{"compound": "ZnIn₂Te₂S₂", "space_group": "P1", "method": "r2SCAN + spin-orbit coupling", "intrinsic conductivity normalised by the relaxation time τ at 900 K [×10¹⁸ per Ω m s]": 0.0012}
{"compound": "Ta₃SiC", "space_group": "Cmcm", "method": "DFT (r2SCAN)", "Ta phonon band center [cm⁻¹]": 147, "Si phonon band center [cm⁻¹]": 370, "C phonon band center [cm⁻¹]": 613}